[the Bethe-Salpeter equation (on r²SCAN's bands)] La2MgTiO6 (lanthanum magnesium titanium oxide) [P21/c, monoclinic], gap: HSE06: lowest singlet exciton binding energy from the Bethe–Salpeter equation = 0.800 eV, first bright exciton energy above S1 = 66 meV, splitting between the lowest singlet and the first non-dark singlet = 0.000 meV, total oscillator strength f_tot of the first bright exciton = 0.27 per nm³, lowest bright exciton oscillator strength for optimally polarised light = 0.8 per nm³, singlet–triplet exchange splitting of the lowest exciton = 120.4 meV
[the Bethe-Salpeter equation (on r²SCAN's bands)] MgN2O6 [Pa-3, cubic]: lowest singlet exciton binding energy from the Bethe–Salpeter equation = 4.515 eV, first bright exciton energy above S1 = 2908 meV, splitting between the lowest singlet and the first non-dark singlet = 2908 meV, singlet–triplet exchange splitting of the lowest exciton = 427.1 meV